{"compound": "CaBi2Se4", "space_group": "R-3m", "method": "DFT-r2SCAN", "calculated Eg [eV]": 1.28}
{"compound": "LaNdTe3", "space_group": "Pnma", "method": "DFT-HSE06", "remark": "4f levels left out", "calculated Eg [eV]": 0.62}